Computed values

Within RPBE//r2SCAN+rVV10, the reaction C3H4F3S* → C3H4F3* + S* at a full inhibitor layer of CF3C2H4SH (bound by CF3C2H4SH → C3H4SF3* + ½ H2; 5.7 per nm²) on clean Ru(0001) (1.57 nm² of surface per supercell) (remark: r2SCAN+rVV10 missed its lab check on layers' densities and losses; the products may lie far above their lowest places) is found to have an energy change of reaction, with the products still adsorbed of 0.72 eV.